Calculated properties

Within r2SCAN+U, LiFeCl4 (Fdd2) is found to have a density of 2.75 g/cm3 and a decomposition energy (negative if stable) of 48 meV per atom.

VS (P63/mmc) was studied in r2SCAN+rVV10, where its density equals 4.46 g/cm3, its decomposition energy (negative if stable) equals -101 meV per atom and its cohesion energy equals 5.34 eV/atom. Experiment gives VS (P63/mmc) a density of 4.89 g/cm³ (hexagonal, theoretical density).

Within r2SCAN, cubic lithium tantalum nitride (LiTaN$_{2}$) (Fd-3m) is found to have a density of 8.65 g/cm3, a decomposition energy (negative if stable) of 52 meV per atom and a cohesion energy of 6.00 eV/atom.

Within r2SCAN, tetragonal Ni-Be compound Ni$_{3}$Be (P4/mmm) (no spin) is found to have a density of 8.07 g/cm3, a cohesion energy of 4.61 eV/atom and an electronic density of states at the Fermi level N(E$_{F}$) of 1.039 per eV per atom.

Within PBE, orthorhombic gadolinium iridium boride (GdIr$_{2}$B$_{2}$) (Fddd) is found to have a density of 12.57 g/cm3, a decomposition energy (negative if stable) of -62 meV per atom, a cohesion energy of 6.91 eV/atom and an electronic density of states at the Fermi level N(E$_{F}$) of 0.50 per eV per atom.

orthorhombic rubidium copper vanadium sulfide (RbCu$_{2}$VS$_{4}$) (Ama2) was studied in r2SCAN, where its density equals 3.54 g/cm3, its decomposition energy (negative if stable) equals -19 meV per atom and its cohesion energy equals 4.11 eV/atom.

Within r2SCAN, tetragonal Ba$_{3}$Lu$_{2}$O$_{5}$S (P4/mmm) is found to have a density of 6.86 g/cm3, a decomposition energy (negative if stable) of 19 meV per atom and a cohesion energy of 6.11 eV/atom.

Within r2SCAN, cubic barium manganese technetium oxide (Ba$_{2}$MnTcO$_{6}$) (Fm-3m) is found to have a density of 6.95 g/cm3, a decomposition energy (negative if stable) of 72 meV per atom, a cohesion energy of 5.51 eV/atom and an electronic density of states at the Fermi level N(E$_{F}$) of 0.32 per eV per atom.

Within r2SCAN, monoclinic AuICl (C2/c) is found to have a density of 5.58 g/cm3, a decomposition energy (negative if stable) of 36 meV per atom and a cohesion energy of 2.21 eV/atom.

trigonal lithium zinc sulfide (Li$_{2}$ZnS$_{2}$) (P3m1) (no spin) was studied in r2SCAN, where its density equals 2.88 g/cm3 and its cohesion energy equals 3.36 eV/atom.

cubic TiSnO$_{3}$ was studied in r2SCAN+rVV10, where its density equals 5.98 g/cm3, its decomposition energy (negative if stable) equals 194 meV per atom and its cohesion energy equals 5.81 eV/atom.

Within r2SCAN+rVV10, rhombohedral rubidium cadmium arsenide (RbCd$_{4}$As$_{3}$) (R-3m) is found to have a density of 5.90 g/cm3, a decomposition energy (negative if stable) of -9 meV per atom and a cohesion energy of 2.25 eV/atom.